{"compound": "InGaZnO4 (amorphous, quench rate = 270 K/ps)", "system": "O atom (neighbours In at 2.06 Å (which has 5 O), In at 2.06 Å (5 O), In at 2.10 Å (5 O); 3.3 Å from the defect) at an O vacancy (charge 0; the missing O was bonded to 2 In and 1 Ga; nearest metals Ga at 1.6 Å, In at 1.7 Å, In at 2.5 Å, In at 3.5 Å and In at 3.5 Å), 1 eV line broadening, absolute energy scale set by the measured peak of ZnO", "method": "r²SCAN with a full core hole", "remark": "such values missed their lab check; a learned potential made the glass", "onset of the O K-edge absorption (where the cross-section reaches 0.25 Mb) [eV]": 531.26, "centroid of the O K-edge absorption (over 528 to 548 eV) [eV]": 538.66, "peak energy of the O K-edge absorption (1st of 3 peaks) [eV]": 532.5, "peak energy of the O K-edge absorption (2nd of 3 peaks) [eV]": 536.5, "peak energy of the O K-edge absorption (3rd of 3 peaks) [eV]": 544.6}